When Ni migration by the interstitial mechanism in θ-Al2O3 (C2/m) (path: the lowest for long-range travel along one line, charge +2) is calculated with DFT-PBEsol (remark: a rival form or path lies close; the supercell may bias an open shell's anisotropy; not checked against measurements), the slope of migration energy vs. tensile biaxial strain in the (001) plane is -149 meV/% and the strain derivative of the migration barrier for uniaxial stress along [100] (tensile strain positive) is -37 meV/%.